Calculated properties

formula  space group  experiment  functional  remark  result
alpha-Ge<sub>3</sub>N<sub>4</sub>  -  Ge3N4 (phase not stated): formation enthalpy = -15.7 kcal/mol (298 K)  LDA  doubtful: it includes the strain energy of another functional's geometry  E<sub>form</sub> -0.46 eV/atom
Cu<sub>2</sub>Ti<sub>3</sub>W  P4/mmm  -  r2SCAN  -  cell parameter a 3.159 Å; lattice parameter c 8.953 Å